Relaxed structures from a DFT study of the reaction Si-O + H2 → Si-H + H-O of one molecule with one Si-O bond in amorphous SiOₓ with x = 1.75 (modelled as Si40O70)

They can include metastable forms, forms that only their symmetry keeps from distorting, and reference structures, such as a clean host or a free molecule. Many lattices were held, and may come from another functional. Learned potentials proposed many of the starting structures, and made any amorphous part.

A cell of the film with the gas or its products, at a minimum along the reaction's path (2 H, 70 O and 40 Si atoms), relaxed in r2SCAN+rVV10:
112
Lattice="11.7108 -0.0934 -0.024 -0.0935 11.9076 -0.0671 -0.0239 -0.0672 11.7924" pbc="T T T"
Si 10.522 4.688 0.037
O 1.107 8.415 0.046
Si 7.846 5.989 0.204
O 11.183 6.173 0.198
O 2.096 5.919 0.274
O 0.143 1.279 0.451
O 4.087 4.181 0.454
O 8.966 4.841 0.455
Si 8.318 0.299 0.562
Si 5.695 3.974 0.559
O 6.405 5.421 0.64
O 10.562 10.035 0.758
Si 6.241 9.952 0.896
O 6.807 11.48 0.873
O 11.289 3.685 1.017
O 8.203 7.308 1.044
Si 0.28 2.43 1.569
O 4.766 9.903 1.582
O 1.871 2.639 1.794
O 8.899 0.983 1.918
O 5.937 3.218 1.979
Si 7.69 8.491 2.018
Si 10.443 9.843 2.37
O 2.616 8.662 2.63
O 9.001 9.175 2.686
O 11.189 1.874 2.887
O -0.057 8.99 2.861
Si 3.805 9.759 2.861
Si 2.773 3.055 3.089
O 3.105 11.197 3.139
Si 9.939 0.87 3.169
O 6.794 7.847 3.203
O 10.46 11.268 3.15
Si 5.049 3.585 3.308
Si 1.28 8.411 3.547
O 2.061 4.432 3.557
O 5.108 5.194 3.598
O 1.044 6.838 3.887
O 2.6 1.787 4.107
O 4.746 9.312 4.116
Si 3.267 0.357 4.427
O 9.143 1.274 4.53
Si 5.875 8.187 4.495
O 5.676 2.901 4.646
Si 1.837 5.619 4.61
O 4.84 0.482 4.791
Si 4.844 6.14 4.907
O 1.55 9.219 4.904
O 3.236 6.248 5.14
Si 5.807 1.552 5.553
O 6.883 8.786 5.632
O 2.319 11.688 5.594
Si 8.093 0.945 5.746
O 1.064 4.875 5.825
O 8.052 11.221 5.811
H 0.04 1.632 5.891
Si 1.951 10.206 6.089
O 5.453 5.404 6.203
H 11.673 1.079 6.447
Si 7.169 10.088 6.552
O 3.256 9.585 6.835
O 5.719 10.739 6.859
O 5.178 1.754 7.067
O 0.688 10.33 7.081
O 8.543 1.68 7.152
Si 0.896 4.512 7.395
O 7.137 3.881 7.475
O 0.821 7.736 7.537
O 11.075 3.967 7.635
Si 6.221 5.2 7.581
Si 4.418 10.281 7.702
O 7.132 6.505 7.893
O 7.903 9.73 7.937
O 1.754 3.239 7.968
Si 0.293 9.166 8.121
Si 8.173 2.863 8.247
O 10.42 9.062 8.273
O 3.847 11.653 8.341
Si 1.449 6.502 8.393
Si 4.707 1.171 8.514
O 3.074 6.651 8.516
O 9.579 5.815 8.62
Si 9.98 4.239 8.787
O 5.154 5.017 8.786
O 4.926 9.217 8.783
Si 8.94 8.96 8.908
Si 8.309 6.759 8.988
O 3.688 2.168 9.254
Si 2.131 2.552 9.393
O 5.979 0.978 9.508
O 1.092 9.455 9.48
Si 4.103 5.954 9.587
O 1.236 1.26 9.811
O 0.825 6.605 9.886
Si 7.035 2.045 10.152
O 10.585 4.056 10.3
Si 4.753 8.767 10.315
O 7.762 6.265 10.428
O 4.872 7.159 10.365
O 8.964 9.617 10.395
O 10.839 11.438 10.363
O 2 3.64 10.598
O 3.331 9.271 10.875
Si 1.749 9.541 10.942
Si 0.591 0.335 10.98
O 6.212 3.127 11.053
O 8.046 1.34 11.2
Si 2.985 4.781 11.232
O 5.971 9.39 11.161
Si 9.737 10.699 11.33
O 1.502 11.065 11.442
Si 0.861 6.779 11.491

A cell of the film after the reaction (2 H, 70 O and 40 Si atoms), relaxed in r2SCAN+rVV10:
112
Lattice="11.7108 -0.0934 -0.024 -0.0935 11.9076 -0.0671 -0.0239 -0.0672 11.7924" pbc="T T T"
O 1.221 8.5 0.027
Si 10.627 4.804 0.119
Si 7.896 6.002 0.19
O 2.082 5.956 0.262
O 11.223 6.318 0.28
O 0.218 1.423 0.367
Si 8.354 0.332 0.475
O 9.046 4.883 0.456
O 6.474 5.382 0.607
O 10.495 9.923 0.595
Si 5.641 4.008 0.684
O 4.054 4.346 0.675
Si 6.301 9.973 0.89
O 6.886 11.497 0.902
O 8.228 7.316 1.038
O 11.419 3.809 1.093
Si 0.395 2.505 1.545
O 4.815 9.896 1.549
O 9.076 1.047 1.728
O 1.988 2.65 1.801
Si 7.722 8.493 2.019
O 5.98 3.236 2.065
Si 10.492 9.772 2.222
O 2.664 8.629 2.582
O 0 8.933 2.732
O 9.06 9.151 2.666
O 11.312 1.875 2.839
Si 3.843 9.734 2.818
O 10.61 11.238 2.908
Si 10.081 0.83 2.972
O 3.156 11.173 3.107
Si 2.83 3.011 3.154
O 6.807 7.817 3.172
Si 5.113 3.51 3.417
Si 1.317 8.38 3.485
O 2.069 4.352 3.653
O 5.076 5.117 3.683
O 1.079 6.809 3.844
O 2.629 1.716 4.126
O 4.762 9.27 4.081
O 9.177 1.113 4.276
Si 3.372 0.315 4.405
Si 5.813 8.065 4.429
Si 1.791 5.583 4.642
O 4.956 0.476 4.7
O 5.873 2.85 4.695
O 1.575 9.208 4.84
Si 4.778 6.089 4.949
O 3.18 6.176 5.233
O 7.807 10.83 5.18
Si 8.238 0.514 5.453
Si 5.989 1.448 5.527
O 2.481 11.62 5.597
O 6.747 8.476 5.692
O 0.924 4.917 5.841
Si 2.022 10.151 6.052
O 5.44 5.446 6.268
Si 7.124 9.905 6.323
O 5.739 10.644 6.73
O 9.193 0.471 6.776
O 3.287 9.494 6.841
H 9.907 1.114 6.856
O 5.349 1.645 7.021
O 0.751 10.341 7.021
Si 0.821 4.566 7.424
O 7.171 3.925 7.5
O 0.906 7.779 7.537
Si 6.261 5.251 7.614
O 8.027 9.766 7.64
O 11.003 4.013 7.724
Si 4.483 10.218 7.651
O 7.213 6.53 7.893
O 1.709 3.306 7.971
H 8.621 1.932 8.061
Si 0.353 9.209 8.095
O 10.483 9.088 8.228
O 3.952 11.6 8.302
Si 1.467 6.534 8.42
Si 4.784 1.134 8.452
Si 8.111 3.179 8.639
O 3.093 6.612 8.577
O 9.721 6.027 8.71
O 5.042 9.185 8.745
Si 8.959 9.063 8.752
Si 10.017 4.439 8.944
O 5.24 5.082 8.864
Si 8.355 6.873 8.996
O 3.722 2.173 9.06
Si 2.196 2.586 9.345
O 6.01 1.021 9.506
O 1.127 9.545 9.458
Si 4.153 5.981 9.66
O 1.307 1.289 9.754
O 0.816 6.695 9.897
O 8.909 9.809 10.188
Si 6.893 2.154 10.278
Si 4.819 8.826 10.297
O 10.895 11.509 10.337
O 10.771 4.212 10.377
O 7.808 6.335 10.426
O 4.873 7.22 10.432
O 2.158 3.619 10.608
O 3.404 9.412 10.793
Si 0.645 0.408 10.944
Si 1.817 9.634 10.904
O 6.04 9.449 11.14
O 7.989 1.433 11.213
O 5.892 3.009 11.208
Si 9.743 10.742 11.213
Si 3.031 4.816 11.303
O 1.539 11.14 11.441
Si 0.895 6.876 11.498

A cell of the film with the gas or its products, at a minimum along the reaction's path (2 H, 70 O and 40 Si atoms), relaxed in r2SCAN+rVV10:
112
Lattice="11.7661 0.1182 -0.249 0.117 11.8672 0.2287 -0.248 0.2287 11.9931" pbc="T T T"
O 10.849 8.384 0.164
O 5.718 11.019 0.324
O 3.312 0.53 0.579
Si 9.426 7.852 0.737
O 8.193 1.436 0.966
O 0.247 5.433 1.01
O 4.871 8.214 1.008
O 4.602 4.359 1.115
Si 4.822 11.825 1.419
O 9.74 6.526 1.632
O 8.705 9.019 1.588
O 5.695 1.098 1.792
Si 11.168 5.852 2.101
Si 7.269 0.879 2.195
Si 5.47 4.805 2.38
O 5.979 6.338 2.356
O 6.782 3.882 2.482
Si 5.332 7.825 2.522
O 4.433 10.84 2.637
O 7.671 11.171 2.68
O 11.03 4.405 2.836
Si 7.934 9.589 2.892
O 6.531 8.792 3.068
O 2.046 7.27 3.45
O 11.474 8.845 3.454
O 7.566 1.692 3.564
O 4.545 4.612 3.694
Si 7.451 3.288 3.831
Si 0.446 7.246 3.789
O 10.37 1.961 3.88
Si 3.474 7.831 4.011
Si 10.395 3.583 4.083
O 8.84 4.017 4.112
O 8.921 9.357 4.161
Si 3.991 10.756 4.178
O 3.165 9.388 4.374
O 10.74 11.22 4.423
Si 10.486 9.627 4.506
O 3.026 11.978 4.601
Si 10.823 0.782 4.901
O 6.561 3.672 5.127
Si 5.006 4.14 5.188
O 5.292 10.675 5.15
O 0.617 1.028 5.355
O 0.227 6.804 5.361
O 3.918 7.062 5.37
O 4.185 2.78 5.486
Si 2.094 0.53 5.729
O 10.852 9.085 6.001
Si 11.156 4.139 6.206
O 10.051 0.789 6.35
O 0.944 4.464 6.482
Si 4.369 5.977 6.493
Si 0.238 7.856 6.606
O 1.716 8.521 6.568
Si 3.291 2.221 6.734
O 10.112 5.266 6.727
O 6.568 8.918 6.707
Si 5.514 10.15 6.67
O 2.014 11.111 6.917
O 7.942 6.616 7.118
O 11.086 2.93 7.301
O 4.111 9.596 7.296
O 3.127 5.475 7.413
Si 2.495 9.658 7.404
Si 2.191 4.14 7.463
O 5.388 6.695 7.522
O 6.067 11.421 7.496
Si 6.739 7.576 7.612
Si 10.161 1.672 7.742
Si 8.981 5.594 7.832
H 9.115 10.44 7.792
O 4.276 1.561 7.857
O 6.867 1.95 8.009
O -0.015 7.226 8.059
Si 5.683 0.858 8.191
O 8.251 4.229 8.35
H 8.71 10.368 8.414
Si 8.199 2.622 8.666
O 10.945 0.903 8.948
O 1.977 9.456 8.909
O 1.648 3.912 8.962
O 9.676 6.376 9.078
O 7.042 8.013 9.127
Si 11.106 7.13 9.291
O 5.602 0.345 9.715
O 2.351 1.719 10.252
O 8.12 2.397 10.298
Si 2.197 3.311 10.345
O 10.929 10.44 10.266
O 0.276 6.001 10.4
Si 2.432 9.46 10.448
O 3.757 8.574 10.557
Si 11.058 12.013 10.616
O 3.635 4.012 10.674
Si 7.001 8.509 10.661
O 7.236 10.125 10.684
Si 11.348 8.954 10.751
O 2.797 10.975 10.85
Si 6.575 11.538 11.143
Si 2.138 0.476 11.261
O 9.685 0.574 11.303
O 4.897 6.337 11.267
O 1.195 8.878 11.322
Si 8.183 1.186 11.413
O 0.533 0.333 11.486
O 1.125 3.766 11.487
O 8.198 7.76 11.478
Si 4.934 7.956 11.473
Si 3.83 5.225 11.731
Si 0.912 5.37 11.735
O 2.404 5.973 11.966

A cell of the film after the reaction (2 H, 70 O and 40 Si atoms), relaxed in r2SCAN+rVV10:
112
Lattice="11.7661 0.1182 -0.249 0.117 11.8672 0.2287 -0.248 0.2287 11.9931" pbc="T T T"
O 10.719 8.495 0.069
O 5.696 10.99 0.437
Si 9.355 7.915 0.706
O 3.297 0.484 0.801
O 0.051 5.581 0.8
O 8.097 1.377 1.123
O 4.987 8.155 1.111
O 4.517 4.331 1.193
O 8.601 9.104 1.499
Si 4.805 11.736 1.572
O 9.724 6.677 1.696
O 5.63 1.016 1.999
Si 11.172 5.961 2.009
Si 7.205 0.802 2.348
Si 5.437 4.713 2.443
O 6.017 6.221 2.441
O 6.722 3.74 2.513
Si 5.432 7.734 2.619
O 4.461 10.682 2.744
O 11.074 4.543 2.775
Si 7.983 9.539 2.926
O 7.624 11.113 2.87
O 6.648 8.661 3.204
O 11.689 8.812 3.223
O 10.74 2.038 3.339
O 2.194 7.139 3.411
O 7.55 1.617 3.716
Si 0.588 7.207 3.691
O 4.545 4.517 3.78
O 10.972 11.215 3.795
Si 7.468 3.245 3.858
Si 10.496 3.553 3.912
O 8.913 3.878 3.98
O 9.14 9.311 4.041
Si 3.567 7.724 4.072
Si 10.72 9.671 4.208
Si 10.858 0.764 4.34
Si 3.961 10.656 4.271
O 3.197 9.256 4.483
O 2.922 11.854 4.585
H 8.725 0.867 4.933
O 6.642 3.703 5.171
Si 5.048 4.047 5.263
O 0.312 6.864 5.285
O 5.229 10.682 5.291
O 0.485 0.847 5.379
O 9.596 0.803 5.365
O 3.947 6.937 5.433
O 4.304 2.634 5.538
Si 2.005 0.436 5.718
O 11.15 9.319 5.743
Si 11.066 3.879 6.189
O 0.839 4.276 6.529
Si 0.309 7.949 6.505
Si 4.35 5.857 6.572
Si 3.295 2.101 6.712
O 1.839 8.429 6.711
O 6.538 8.831 6.728
O 10.021 4.984 6.781
Si 5.534 10.11 6.782
O 2.038 11.045 6.954
O 10.959 2.566 7.154
O 7.929 6.526 7.156
O 3.058 5.35 7.423
Si 2.143 3.995 7.453
Si 2.538 9.631 7.524
O 4.156 9.582 7.476
O 5.364 6.592 7.598
Si 6.716 7.487 7.64
O 6.165 11.354 7.608
O 11.542 7.492 7.657
O 4.236 1.397 7.858
Si 8.958 5.497 7.891
H 10.065 12.084 7.851
Si 10.14 1.574 8.158
O 6.831 1.93 8.166
Si 5.674 0.793 8.279
O 8.169 4.225 8.546
Si 8.15 2.617 8.873
O 1.615 3.699 8.943
O 1.984 9.501 9.022
O 9.714 6.334 9.067
O 7.02 7.971 9.14
Si 11.08 7.22 9.193
O 11.054 1.343 9.516
O 5.542 0.302 9.81
O 0.394 6.161 10.232
O 10.983 10.614 10.277
Si 2.086 3.267 10.411
O 2.248 1.68 10.504
O 8.035 2.366 10.503
Si 2.38 9.467 10.577
O 3.51 3.998 10.748
Si 6.937 8.465 10.671
O 3.682 8.557 10.73
Si 11.28 9.065 10.698
O 7.163 10.081 10.721
Si 11.072 12.11 10.93
O 2.73 10.964 11.049
Si 6.529 11.49 11.229
O 4.829 6.291 11.342
O 0.962 3.858 11.429
O 1.1 8.877 11.372
Si 2.084 0.441 11.521
O 8.12 7.701 11.495
O 9.615 0.493 11.566
Si 8.118 1.127 11.578
Si 0.838 5.475 11.629
Si 4.906 7.909 11.551
Si 3.74 5.201 11.808
O 0.512 0.268 11.89
O 2.329 5.976 12.041

A cell of the film after the gas was taken out (70 O and 40 Si atoms), relaxed in r2SCAN+rVV10:
110
Lattice="11.7661 0.1182 -0.249 0.117 11.8672 0.2287 -0.248 0.2287 11.9931" pbc="T T T"
O 2.659 5.711 0.056
O 10.836 8.385 0.158
O 5.716 11.029 0.32
O 3.307 0.526 0.568
Si 9.411 7.862 0.733
O 8.191 1.44 0.967
O 0.211 5.424 1.008
O 4.869 8.226 1.001
O 4.677 4.33 1.096
Si 4.819 11.833 1.416
O 9.718 6.54 1.637
O 8.694 9.032 1.581
O 5.691 1.11 1.787
Si 11.14 5.853 2.103
Si 7.265 0.883 2.193
O 5.998 6.351 2.327
Si 5.514 4.811 2.37
O 6.836 3.908 2.512
Si 5.332 7.827 2.512
O 4.436 10.854 2.64
O 7.661 11.176 2.68
O 10.973 4.407 2.834
Si 7.925 9.594 2.89
O 6.521 8.8 3.069
O 2.039 7.268 3.448
O 11.465 8.839 3.457
O 7.563 1.685 3.569
O 4.566 4.631 3.669
Si 0.44 7.241 3.789
O 10.375 1.955 3.881
Si 7.452 3.275 3.867
Si 3.472 7.824 4.004
Si 10.394 3.574 4.101
O 8.836 3.987 4.214
O 8.912 9.352 4.158
Si 3.99 10.758 4.179
O 3.173 9.384 4.362
O 10.727 11.212 4.43
Si 10.475 9.619 4.51
O 3.015 11.972 4.602
Si 10.813 0.774 4.907
O 6.525 3.634 5.142
Si 4.982 4.141 5.168
O 5.284 10.684 5.161
O 0.607 1.008 5.37
O 4.117 2.803 5.442
O 0.225 6.796 5.36
O 3.913 7.062 5.368
Si 2.09 0.524 5.734
O 10.843 9.072 6.004
Si 11.181 4.135 6.208
O 10.036 0.792 6.354
O 0.967 4.466 6.478
Si 4.374 5.975 6.485
Si 0.238 7.852 6.604
O 1.714 8.523 6.554
Si 3.284 2.224 6.725
O 10.136 5.257 6.737
O 6.58 8.914 6.696
Si 5.519 10.142 6.673
O 2.034 11.108 6.928
O 7.98 6.627 7.126
O 11.113 2.92 7.298
O 4.118 9.578 7.3
O 3.144 5.478 7.425
Si 2.5 9.647 7.402
Si 2.204 4.146 7.474
O 5.418 6.68 7.497
O 6.085 11.402 7.512
Si 6.759 7.573 7.601
Si 10.169 1.677 7.741
O 4.306 1.565 7.813
Si 9.005 5.591 7.839
O 6.89 1.94 8.001
O -0.003 7.222 8.059
Si 5.699 0.856 8.181
O 8.255 4.234 8.348
Si 8.21 2.627 8.667
O 10.946 0.901 8.946
O 1.968 9.438 8.902
O 1.64 3.928 8.966
O 9.712 6.349 9.096
O 7.046 8.017 9.118
Si 11.131 7.128 9.297
O 5.6 0.368 9.713
O 2.333 1.727 10.246
O 10.884 10.438 10.25
O 8.12 2.404 10.298
Si 2.18 3.318 10.348
O 0.333 6.037 10.416
Si 2.422 9.469 10.44
Si 6.99 8.518 10.65
O 3.736 8.57 10.56
Si 11.049 12.008 10.611
O 3.618 4.015 10.681
Si 11.334 8.963 10.746
O 7.222 10.134 10.67
O 2.807 10.987 10.817
Si 6.572 11.548 11.137
Si 2.135 0.474 11.248
O 9.687 0.586 11.306
O 4.877 6.342 11.262
O 1.178 8.919 11.325
Si 8.182 1.192 11.413
O 0.532 0.305 11.475
O 1.106 3.767 11.489
O 8.182 7.769 11.476
Si 4.922 7.961 11.466
Si 3.838 5.214 11.748
Si 0.915 5.371 11.761

A cell of the film with the gas or its products, at a minimum along the reaction's path (2 H, 70 O and 40 Si atoms), relaxed in r2SCAN+rVV10:
112
Lattice="11.7108 -0.0934 -0.024 -0.0935 11.9076 -0.0671 -0.0239 -0.0672 11.7924" pbc="T T T"
Si 10.604 4.694 0.032
O 1.189 8.42 0.039
Si 7.929 5.992 0.198
O 11.263 6.18 0.191
O 2.176 5.923 0.267
O 0.225 1.286 0.441
O 4.168 4.187 0.447
O 9.049 4.844 0.455
Si 8.4 0.302 0.556
Si 5.777 3.978 0.55
O 6.488 5.425 0.631
O 10.645 10.04 0.751
Si 6.322 9.955 0.888
O 6.888 11.483 0.864
O 11.375 3.692 1.008
O 8.285 7.313 1.034
Si 0.362 2.435 1.56
O 4.847 9.905 1.574
O 1.954 2.642 1.787
O 8.978 0.984 1.914
O 6.019 3.221 1.97
Si 7.772 8.496 2.01
Si 10.526 9.847 2.363
O 2.698 8.663 2.622
O 9.083 9.18 2.678
O 11.268 1.88 2.876
O 0.024 8.993 2.855
Si 3.887 9.759 2.854
Si 2.855 3.058 3.082
O 3.186 11.197 3.134
O 10.544 11.272 3.144
Si 10.021 0.874 3.163
O 6.879 7.849 3.195
Si 5.131 3.586 3.299
Si 1.361 8.413 3.539
O 2.142 4.434 3.551
O 5.192 5.195 3.591
O 1.125 6.841 3.88
O 2.686 1.788 4.098
O 4.829 9.312 4.108
Si 3.348 0.359 4.419
O 9.225 1.279 4.524
Si 5.959 8.189 4.488
O 5.759 2.898 4.635
Si 1.919 5.622 4.603
O 4.92 0.48 4.789
Si 4.927 6.141 4.9
O 1.633 9.221 4.896
O 3.319 6.251 5.131
Si 5.889 1.553 5.546
O 6.966 8.789 5.625
O 2.392 11.692 5.585
Si 8.175 0.946 5.739
O 1.146 4.882 5.82
O 8.135 11.223 5.805
H 11.541 1.614 6.033
Si 2.032 10.207 6.081
H 0.311 1.147 6.159
O 5.536 5.405 6.196
Si 7.251 10.09 6.545
O 3.339 9.591 6.825
O 5.801 10.742 6.852
O 8.627 1.686 7.143
O 5.261 1.758 7.06
O 0.77 10.333 7.072
Si 0.98 4.515 7.389
O 7.219 3.884 7.471
O 0.902 7.741 7.53
O 11.161 3.965 7.63
Si 6.302 5.203 7.576
Si 4.501 10.286 7.695
O 7.212 6.508 7.888
O 7.983 9.731 7.931
O 1.841 3.245 7.96
Si 0.374 9.17 8.114
Si 8.255 2.866 8.241
O 10.501 9.066 8.264
O 3.93 11.658 8.333
Si 1.53 6.507 8.386
Si 4.79 1.175 8.507
O 3.155 6.656 8.509
O 9.661 5.817 8.604
Si 10.063 4.242 8.779
O 5.234 5.02 8.78
O 5.007 9.22 8.775
Si 9.021 8.963 8.902
Si 8.393 6.761 8.98
O 3.772 2.172 9.248
Si 2.215 2.556 9.386
O 6.062 0.98 9.5
O 1.173 9.461 9.473
Si 4.184 5.958 9.58
O 1.321 1.264 9.803
O 0.905 6.611 9.879
Si 7.117 2.047 10.146
O 10.664 4.064 10.294
Si 4.835 8.77 10.307
O 7.852 6.262 10.42
O 4.954 7.162 10.358
O 9.047 9.621 10.388
O 10.922 11.442 10.356
O 2.082 3.644 10.591
O 3.413 9.276 10.867
Si 1.831 9.547 10.934
Si 0.673 0.34 10.972
O 6.292 3.13 11.044
O 8.127 1.345 11.196
Si 3.066 4.785 11.225
O 6.052 9.393 11.153
Si 9.819 10.704 11.323
O 1.585 11.07 11.435
Si 0.942 6.786 11.484

A cell of the film after the reaction (2 H, 70 O and 40 Si atoms), relaxed in r2SCAN+rVV10:
112
Lattice="11.7108 -0.0934 -0.024 -0.0935 11.9076 -0.0671 -0.0239 -0.0672 11.7924" pbc="T T T"
O 1.012 8.131 0.023
O 11.267 5.852 0.123
O 1.638 10.696 0.106
Si 7.941 5.95 0.188
O 2.223 5.793 0.253
Si 8.45 0.368 0.397
O 4.178 4.059 0.445
O 8.986 4.722 0.427
Si 5.793 3.97 0.582
O 6.458 5.44 0.579
O 6.98 11.469 0.689
O 11.215 3.304 0.79
O 10.384 9.89 0.768
Si 6.368 9.969 0.828
O 0.284 0.869 0.895
O 8.272 7.244 1.085
O 4.898 10.123 1.508
O 8.93 1.15 1.748
Si 0.286 2.286 1.666
O 1.843 2.685 1.867
Si 7.722 8.446 2.029
O 5.998 3.309 2.054
O 2.646 8.951 2.435
Si 10.353 9.859 2.39
Si 3.872 9.981 2.728
O 9.011 9.056 2.816
O -0.014 9.225 2.883
O 11.142 1.931 3.003
O 3.179 11.422 3.03
Si 9.837 0.956 3.095
Si 2.752 3.141 3.14
O 6.699 7.854 3.138
O 10.253 11.324 3.071
Si 5.031 3.679 3.324
Si 1.366 8.591 3.384
O 1.202 6.985 3.455
O 5.031 5.283 3.625
O 1.986 4.463 3.656
O 4.735 9.451 4.006
O 2.602 1.903 4.22
Si 3.267 0.44 4.424
O 8.994 1.36 4.416
Si 5.789 8.269 4.423
Si 1.733 5.833 4.453
O 5.625 2.98 4.663
O 4.821 0.523 4.861
Si 4.742 6.247 4.921
O 1.676 9.167 4.859
O 3.126 6.326 5.146
O 2.269 11.677 5.502
Si 5.792 1.632 5.553
O 0.599 5.493 5.562
O 6.812 8.831 5.562
Si 8.031 0.96 5.67
O 8.016 11.239 5.675
H 1.962 2.856 6.033
Si 2.071 10.171 6.042
O 5.423 5.574 6.221
Si 7.256 10.073 6.496
O 2.06 3.567 6.685
O 3.459 9.642 6.7
Si 0.906 4.681 6.953
O 8.549 1.638 7.077
O 5.203 1.856 7.063
O 0.903 10.276 7.147
O 5.9 10.729 7.082
O 7.241 3.922 7.224
O 11.264 3.912 7.536
Si 6.307 5.214 7.5
O 1.089 7.737 7.615
O 8.215 9.624 7.701
Si 4.489 10.31 7.745
O 7.23 6.489 7.899
Si 8.204 2.897 8.088
Si 0.555 9.136 8.232
Si 1.62 6.378 8.322
O 3.867 11.707 8.271
O 10.685 8.99 8.408
Si 4.665 1.256 8.467
O 9.699 5.767 8.501
O 3.238 6.454 8.483
Si 10.081 4.179 8.614
H 0.997 2.305 8.679
O 5.34 4.856 8.756
Si 9.132 8.933 8.836
Si 8.458 6.729 8.946
O 4.761 9.239 8.896
O 3.548 2.246 9.059
O 5.906 1.108 9.501
Si 4.269 5.779 9.554
O 1.371 9.436 9.59
Si 2.054 2.242 9.677
O 0.959 6.338 9.812
Si 7.073 2.106 10.052
O 10.526 3.891 10.161
O 5.077 7.013 10.246
O 9.015 9.735 10.248
O 7.978 6.26 10.418
Si 4.813 8.599 10.364
O 1.825 0.9 10.548
O 11.151 11.291 10.523
O 2.022 3.552 10.642
O 8.167 1.318 10.955
O 6.368 3.111 11.117
O 3.414 8.841 11.127
Si 1.858 9.239 11.12
Si 3.09 4.646 11.206
O 6.049 9.259 11.156
Si 9.83 10.686 11.285
Si 0.851 -0.011 11.432
Si 0.916 6.503 11.424
Si 10.478 4.37 11.712

A cell of the film with the gas or its products, at a minimum along the reaction's path (2 H, 70 O and 40 Si atoms), relaxed in r2SCAN+rVV10:
112
Lattice="11.6519 -0.2501 0.1872 -0.25 11.7529 0.1363 0.1864 0.1357 11.909" pbc="T T T"
O 5.432 3.084 0.207
O 11.465 2.789 0.593
Si 6.38 8.55 0.714
O 2.189 7.139 1.001
O 7.86 3.788 1.085
Si 11.22 4.271 1.237
O 7.907 8.367 1.247
Si 2.789 1.6 1.614
O 1.305 0.979 1.94
Si 9.05 4.524 1.935
O 5.41 8.309 1.999
O 2.907 3.091 2.255
O 8.739 6.079 2.264
O 4.171 10.5 2.44
O 0.323 4.726 2.464
Si 8.676 7.672 2.484
Si 2.177 7.891 2.452
O 10.136 8.346 2.548
O 1.067 9.084 2.486
Si 4.258 0.256 2.856
Si 4.211 8.938 2.899
O 5.703 0.98 3.093
Si 0.264 0.707 3.168
O 10.749 1.576 3.372
O 9.167 3.757 3.354
Si 11.286 9.123 3.368
O 11.034 10.723 3.365
O 1.73 6.762 3.536
Si 2.973 3.793 3.717
Si 1.197 5.23 3.721
O 4.379 4.604 3.807
O 8.207 1.406 3.854
O 7.878 7.935 3.868
Si 9.505 2.356 4.054
O 3.55 0.091 4.33
Si 6.655 1.517 4.281
O 6.664 5.627 4.484
O 4.511 8.828 4.496
O 1.042 0.829 4.596
O 6.313 3.038 4.71
O 2.994 2.613 4.846
Si 5.605 4.469 4.854
O 11.31 8.498 4.859
Si 7.133 7.082 5.034
O 0.248 5.221 5.057
Si 2.555 1.066 5.164
O 6.479 0.599 5.597
O 9.798 2.742 5.598
Si 5.279 8.244 5.81
O 8.208 6.804 6.223
O 2.467 5.534 6.254
O 5.001 4.689 6.357
Si 11.158 8.262 6.448
Si 0.871 5.704 6.481
O 4.342 7.227 6.657
O 0.422 7.238 6.765
O 5.582 9.428 6.881
O -0.011 9.919 6.933
Si 7.199 0.505 7.05
O 8.781 0.882 7.034
Si 3.9 5.713 6.974
Si 9.649 2.243 7.121
Si 8.988 7.878 7.186
O 8.182 9.312 7.202
Si 2.587 0.995 7.47
O 11.129 2.029 7.748
O 2.127 2.555 7.703
O 0.473 4.703 7.696
Si 6.825 10.042 7.723
O 6.436 1.553 8.046
O 8.835 3.251 8.094
O 3.99 0.634 8.201
Si 0.704 3.164 8.171
Si 0.075 10.68 8.35
O 1.213 11.801 8.277
O 3.692 5.447 8.544
O 10.313 11.084 9.04
Si 5.213 1.265 9.064
O 9.344 5.465 9.273
Si 8.891 7.017 9.302
O 6.642 9.833 9.341
Si 8.858 3.957 9.544
O 0.444 9.576 9.475
O 4.65 2.593 9.76
O 0.718 3.036 9.782
O 7.387 7.087 9.908
Si 3.571 5.908 10.082
O 5.796 0.26 10.206
O 9.945 7.85 10.2
O 7.445 3.888 10.338
O 2.192 6.72 10.348
O 4.791 6.925 10.384
O 9.899 3.271 10.559
Si 6.709 10.907 10.571
Si 9.811 11.359 10.576
O 8.202 11.57 10.586
Si 11.077 8.808 10.814
Si 11.197 2.446 11.029
O 3.601 4.59 11.037
O 10.812 0.887 11.055
Si 6.251 7.029 11.07
Si 4.248 3.114 11.234
O 10.298 10.081 11.461
H 9.587 5.857 11.592
Si 1.339 6.994 11.697
O 0.354 8.269 11.658
O 3.25 2.032 11.937
Si 6.918 4.155 11.863
O 0.394 5.709 11.91
H 9.006 6.22 11.876
O 6.468 5.699 11.976
O 6.423 10.174 11.977
